Co2Te2V (Pnma)
functional: r2SCAN+rVV10
interlayer sliding barrier: 1.59 meV/Å²
interlayer sliding barrier (at the harder gap if there are two): 1.59 meV/Å²

As4In2SnZn (I-42m)
functional: r2SCAN
V/N: 26.9 Å³ per atom

O16Sn11Sr4Ta (P1)
functional: r2SCAN
formation energy from the elements: -1.82 eV atom⁻¹

LiMnFeO4 (Imma)
functional: r2SCAN+U
V/N: 10.1 Å³ per atom

Ca2Pt4Zn3(131) slab (Cmce)
functional: r2SCAN
γ_surf: 1.32 J/m^2

mazorite (Ba3O8P2)
functional: r2SCAN
formation energy from the elements: -3.15 eV atom⁻¹
expt.: formation enthalpy = -998 kcal/mol (298 K)

C15 CaPt2
functional: r2SCAN
density: 12.76 g/cm³
ΔE vs. competing phases: -99 meV/atom
cohesive energy: 5.51 eV atom⁻¹
total DOS at the Fermi energy: 0.68 per eV per atom

N4Y3Zr (C2/m)
functional: r2SCAN
K0: 191 GPa

DyFeSi (P4/nmm), (001) surface
functional: r2SCAN
vacuum work function: 2.53 eV

GdCuZn2 (Pnma)
functional: r2SCAN+rVV10
maximum atomic magnetic moment μ_max: 7.16 μB
μ_0M_s: 1.28 T
spin polarization ratio at the Fermi energy (absolute value): 2 %
FM stabilisation energy against the most favourable competing order: 24 meV per magnetic atom

NSc2Zn (Cmcm), N_i
functional: r2SCAN
binding energy of an extra nitrogen atom to the host lattice: 2.85 eV
V(host + one N atom) − V(host): 1.5 Å³
N-induced change in net cell magnetic moment (one atom added): 0.00 μB

Fe11Si5(100) slab (Pm-3m), sites: 1
functional: RPA, on RPBE's structures
RPA adsorption energy of S: -2.50 eV

La2MgO4 (Cmce)
functional: a fit to the RPA's screening (on r2SCAN's bands)
range-separation parameter μ: 1.42 Å⁻¹

MnPd7(111) slab (Fm-3m)
functional: r2SCAN
r²SCAN adsorption energy of H: -0.68 eV
r²SCAN adsorption energy of O: 0.72 eV
r²SCAN adsorption energy difference ΔE_H* − ΔE_O*: -1.40 eV

AgCu2S4Sb (I-42m)
functional: HSE06
calculated minimum direct band gap: 0.70 eV
calculated Eg^SOC: 0.70 eV

BaAg2Te2 (Pnma), (101) surface
functional: r2SCAN
γ_surf: 0.43 J/m^2

Al2C2Hf3Ta(10-10) slab (P3m1)
functional: r2SCAN
γ_surf: 2.02 J/m^2

Ir2V (I41/amd)
functional: r2SCAN, from the Fermi surface
average Drude plasma frequency: 4.01 eV

GaNO2Zn2 (Cmc21), S_i
functional: r2SCAN, against HSE06's band edges
donor ionization energy: 1.38 eV
ionization energy of the deepest defect level, measured from the nearer band edge: 1.26 eV

Co2PbZr2 (P4/mbm)
functional: r2SCAN
V/N: 17.9 Å³ per atom

Au2GaMg(21-30) slab (P63/mmc)
functional: r2SCAN+rVV10
vacuum work function: 4.40 eV

Ag2CdGeSe3Te (Cm)
functional: HSE06 with spin-orbit coupling where it matters, averaged at 300 K, over all directions
⟨mh*⟩ (HSE06): 0.42 m₀

CdO4Zn3 (Pmn21)
functional: the study of doping limits (r2SCAN, against HSE06's band edges)
p-type Fermi-level pinning energy above the valence-band maximum: 0.14 eV
n-type doping limit below the conduction band minimum: -1.73 eV
lower of the two doping limits, each measured into the gap from its band edge: -1.73 eV

Bi2HgPu (P4/nmm)
functional: r2SCAN
K0: 53 GPa